Sn5C3 [P-43m], Si substituting for C, 16.7% Si by GGA-PBEsol => average DOS within approximately ±0.4 eV of the Fermi level 0.282 states/eV per atom
Mn2IrPt [C2/m] by GGA-PBE (remark: not the ground state) => average DOS within approximately ±0.4 eV of the Fermi level 1.116 states/eV per atom, spin polarisation near the Fermi level 28.64 %, largest atomic spin magnetic moment 1.936 μB